DFT results

Q: What does DD-PBE0 on HSE06 geometries give for Pt on Si's site next to Sn on Si's site in diamond cubic Si in Fd-3m (charge +1, spin 1/2, about Cs symmetry, nucleus: Si with 4 Si at 2.34 to 2.36 Å, 6.14 Å from the atom with the most spin, mean of 2 alike) (remark: the isotropic part lacks core polarization)?
A: The isotropic HFCC of ²⁹Si is -18.9 MHz and the anisotropic part b of the silicon-29 hyperfine interaction (where A∥ = a + 2b) is -4.99 MHz.

Task: estimate the PBEsol on HSE06 geometries result for a B–Be defect pair (B<sub>Si</sub>–Be<sub>Si</sub>) in 4H-SiC in P6<sub>3</sub>mc, No. 186 (4H polytype, charge 0, spin 1/2, on the hexagonal site of Si and the hexagonal site of Si, about C1 symmetry, nucleus: Si with 4 C at 1.86 to 1.90 Å, 1.86 Å from the atom with the most spin) (remark: the cell is far too small for this state; the isotropic part lacks core polarization).
Answer: isotropic HFCC of ²⁹Si 4.72 MHz and anisotropic part b of the silicon-29 hyperfine interaction (where A∥ = a + 2b) -0.16 MHz